Simulation summary

* α-cristobalite SiO2(101) terminated by 4.9 non-geminal single silanol groups per nm², reaction O-Hf(NEtMe)3* + HCOOH → O-Hf(NEtMe)2(O2CH)* + HNEtMe (co-reactant's ligand exchange; following O-H* + Hf(NEtMe)4 → O-Hf(NEtMe)3* + HNEtMe; the grafted Hf is bonded to one O and one OH of the surface), slab model with a 1.63 nm² lateral cell: r²SCAN+rVV10 (remark: this method missed its lab check on barriers; a higher saddle may lie on the way; a lower path may exist; the saddle may be that of another motion) activation barrier (from the adsorbed state) 0.54 eV, transition-state energy (relative to the separated reactants) -0.25 eV